Calculated properties

Compound  Space group  Method  Result
Y3Ga2Si2  C2/m  r2SCAN meta-GGA  ε_2^inter(0.5 eV) 43; ε_2^inter(0.75 eV) 25; ε_2^inter(1 eV) 19; ε_2^inter(1.25 eV) 15; ε_2^inter(1.5 eV) 12; ε_2^inter(2 eV) 16
tetragonal GaAu2AgCa  I-4m2, tetragonal  r2SCAN meta-GGA  ε_2^inter(0.5 eV) 93; ε_2^inter(0.75 eV) 47; ε_2^inter(1 eV) 28; ε_2^inter(1.25 eV) 24; ε_2^inter(1.5 eV) 24; ε_2^inter(2 eV) 11
tetragonal CoMn3Ti4  P4/mmm, tetragonal  r2SCAN meta-GGA  ε_2^inter(0.5 eV) 55; ε_2^inter(0.75 eV) 37; ε_2^inter(1 eV) 34; ε_2^inter(1.25 eV) 33; ε_2^inter(1.5 eV) 27; ε_2^inter(2 eV) 23
tetragonal Zn4Ag4Ba  I4/m, tetragonal  r2SCAN meta-GGA  ε_2^inter(0.5 eV) 84; ε_2^inter(0.75 eV) 73; ε_2^inter(1 eV) 41; ε_2^inter(1.25 eV) 29; ε_2^inter(1.5 eV) 23; ε_2^inter(2 eV) 12
tetragonal Al2Ni2Y  I4/mmm, tetragonal  r2SCAN meta-GGA  ε_2^inter(0.5 eV) 52; ε_2^inter(0.75 eV) 32; ε_2^inter(1 eV) 28; ε_2^inter(1.25 eV) 21; ε_2^inter(1.5 eV) 14; ε_2^inter(2 eV) 10
rhombohedral In4CuPt2  R-3m, rhombohedral  r2SCAN meta-GGA  ε_2^inter(3 eV) 13; ε_2^inter(5 eV) 4.9
rhombohedral GaPt6Ba2B  R-3m, rhombohedral  r2SCAN meta-GGA  ε_2^inter(3 eV) 12; ε_2^inter(5 eV) 5.8
orthorhombic Zn5Rh6Ge  Cmmm, orthorhombic  r2SCAN meta-GGA  ε_2^inter(3 eV) 12; ε_2^inter(5 eV) 4.6
cubic GaIrRhMn  F-43m, cubic  r2SCAN meta-GGA  ε_2^inter(3 eV) 16; ε_2^inter(5 eV) 8.6
hexagonal Ta3RhS6  P6322, hexagonal  r2SCAN meta-GGA  ε_2^inter(0.5 eV) 24; ε_2^inter(0.75 eV) 11; ε_2^inter(1 eV) 22; ε_2^inter(1.25 eV) 15; ε_2^inter(1.5 eV) 14; ε_2^inter(2 eV) 6.9
tetragonal Ga3CuCo2  P4/mmm, tetragonal  r2SCAN meta-GGA  ε_2^inter(3 eV) 14; ε_2^inter(5 eV) 14
cubic ZnPdIrSc  F-43m, cubic  r2SCAN meta-GGA  ε_2^inter(0.5 eV) 100; ε_2^inter(0.75 eV) 74; ε_2^inter(1 eV) 55; ε_2^inter(1.25 eV) 37; ε_2^inter(1.5 eV) 21; ε_2^inter(2 eV) 14
orthorhombic Ni2LaGe  Pmma, orthorhombic  r2SCAN meta-GGA  ε_2^inter(0.5 eV) 78; ε_2^inter(0.75 eV) 48; ε_2^inter(1 eV) 37; ε_2^inter(1.25 eV) 27; ε_2^inter(1.5 eV) 20; ε_2^inter(2 eV) 15
Ta3Sn  P4/mmm  r2SCAN meta-GGA  ε_2^inter(0.5 eV) 28; ε_2^inter(0.75 eV) 35; ε_2^inter(1 eV) 42; ε_2^inter(1.25 eV) 34; ε_2^inter(1.5 eV) 30; ε_2^inter(2 eV) 23
orthorhombic In2IrBa  Cmcm, orthorhombic  r2SCAN meta-GGA  ε_2^inter(3 eV) 11; ε_2^inter(5 eV) 5.5
BaAuSb  P-6m2  r²SCAN+rVV10  ε_2^inter(0.5 eV) 13; ε_2^inter(0.75 eV) 8.7; ε_2^inter(1 eV) 5.6; ε_2^inter(1.25 eV) 6.0; ε_2^inter(1.5 eV) 6.4; ε_2^inter(2 eV) 26
cubic Zr4AlSe8  F-43m, cubic  r2SCAN meta-GGA  ε_2^inter(3 eV) 6.1; ε_2^inter(5 eV) 10
orthorhombic PbTl2Pd3Ca3  Amm2, orthorhombic  r2SCAN meta-GGA  ε_2^inter(0.5 eV) 68; ε_2^inter(0.75 eV) 53; ε_2^inter(1 eV) 40; ε_2^inter(1.25 eV) 29; ε_2^inter(1.5 eV) 24; ε_2^inter(2 eV) 16
tetragonal Au3Pd4Nb  I4/mmm, tetragonal  r2SCAN meta-GGA  ε_2^inter(3 eV) 18; ε_2^inter(5 eV) 4.8
TaWIr2  Pmmm  r2SCAN meta-GGA  ε_2^inter(0.5 eV) 20; ε_2^inter(0.75 eV) 16; ε_2^inter(1 eV) 12; ε_2^inter(1.25 eV) 9.4; ε_2^inter(1.5 eV) 13; ε_2^inter(2 eV) 22
orthorhombic ordered Sr1.5Ca1.5Ag2  Amm2, orthorhombic  r2SCAN meta-GGA  ε_2^inter(3 eV) 2.9; ε_2^inter(5 eV) 2.2
cubic GaAg2Mg  Fm-3m, cubic  r2SCAN meta-GGA  ε_2^inter(0.5 eV) 25; ε_2^inter(0.75 eV) 15; ε_2^inter(1 eV) 4.5; ε_2^inter(1.25 eV) 2.2; ε_2^inter(1.5 eV) 3.0; ε_2^inter(2 eV) 27
tetragonal Sc4GeS3  I4/mmm, tetragonal  r2SCAN meta-GGA  ε_2^inter(0.5 eV) 14; ε_2^inter(0.75 eV) 7.4; ε_2^inter(1 eV) 3.3; ε_2^inter(1.25 eV) 5.2; ε_2^inter(1.5 eV) 5.1; ε_2^inter(2 eV) 8.0
orthorhombic AgY  Pnma, orthorhombic  r2SCAN meta-GGA  ε_2^inter(0.5 eV) 75; ε_2^inter(0.75 eV) 54; ε_2^inter(1 eV) 35; ε_2^inter(1.25 eV) 27; ε_2^inter(1.5 eV) 19; ε_2^inter(2 eV) 11
monoclinic BiPd5  C2/m, monoclinic  r2SCAN meta-GGA  ε_2^inter(3 eV) 11; ε_2^inter(5 eV) 5.6
Zr6Ir7Ga16  Fm-3m  r2SCAN meta-GGA  ε_2^inter(3 eV) 13; ε_2^inter(5 eV) 12
orthorhombic WVB3  Cmcm, orthorhombic  r2SCAN meta-GGA  ε_2^inter(0.5 eV) 109; ε_2^inter(0.75 eV) 76; ε_2^inter(1 eV) 54; ε_2^inter(1.25 eV) 35; ε_2^inter(1.5 eV) 28; ε_2^inter(2 eV) 21
orthorhombic Mo3V2TiB4  Amm2, orthorhombic  r2SCAN meta-GGA  ε_2^inter(3 eV) 20; ε_2^inter(5 eV) 14
monoclinic In2Au8Cu  C2/m, monoclinic  r2SCAN meta-GGA  ε_2^inter(0.5 eV) 99; ε_2^inter(0.75 eV) 53; ε_2^inter(1 eV) 30; ε_2^inter(1.25 eV) 17; ε_2^inter(1.5 eV) 11; ε_2^inter(2 eV) 9.2
tetragonal Pt3PrB  P4mm, tetragonal  r2SCAN meta-GGA  ε_2^inter(3 eV) 18; ε_2^inter(5 eV) 6.8
tetragonal PtPdRhNi  I-4m2, tetragonal  r2SCAN meta-GGA  ε_2^inter(3 eV) 14; ε_2^inter(5 eV) 5.1
cubic In5MgS8  F-43m, cubic  r2SCAN meta-GGA  ε_2^inter(0.5 eV) 6.8; ε_2^inter(0.75 eV) 0.07; ε_2^inter(1 eV) 0.24; ε_2^inter(1.25 eV) 0.14; ε_2^inter(1.5 eV) 0.16; ε_2^inter(2 eV) 0.00